Calculated properties

diamond cubic Si [Fd-3m], interstitial B, charge 0, spin 1/2, about Cs symmetry, nucleus: Si with 4 Si at 2.32 to 2.38 Å, 4.58 Å from the atom with the most spin | hybrid DFT (HSE06) (remark: this charge is never the stable one; rough, as it's sensitive to the k-mesh; the isotropic part lacks core polarization) | smallest-magnitude principal value of the ²⁹Si hyperfine tensor -0.12 MHz | intermediate-magnitude principal value of the ²⁹Si hyperfine tensor -1.09 MHz | largest-magnitude principal component of A(²⁹Si) -9.09 MHz